Simulation summary

Formula  Space group  System  Method  Result
tetragonal Co3Mn4Ni  I4/mmm  -  rVV10  formation energy per atom -0.01 eV/atom
orthorhombic Fe5MnPd2  Pmmm  +2% isotropic strain within the (001) plane  r2SCAN meta-GGA  distance from Fe to its farthest first-shell neighbor 3.123 Å; strain along the (001) plane normal -2.873 %